First-principles data

At the r2SCAN+rVV10 level, Cd3Bi2S2Cl8 [C2/m] shows an electron effective mass of 0.79 mₑ.